## Ba(PF6)2 (space group P1)
r2SCAN+rVV10 results
electron effective mass m*: 0.74 m_e

## Sn₂TiBa₃O₉ (space group P3̄m1, #164)
r²SCAN results
shear modulus G: 106 GPa
Young modulus: 262 GPa
Poisson ratio (ν): 0.24
ρ_calc: 6.83 g/cm3
bulk modulus: 166 GPa
Ranganathan–Ostoja-Starzewski anisotropy index: 0.02